| Crystal | System | Theory | Remark | Migration energy for exchange with a neighbouring Nb vacancy [eV] |
|---|---|---|---|---|
| substitutional copper on an niobium site in a-NbN | averaged over sites | PBEsol on r²SCAN geometries | not checked against measurements; a learned potential made the glass; some hops end in hardly any well; only 2 sites gave a value; sites were chosen for an easy hop of the host's atom | 0.17 |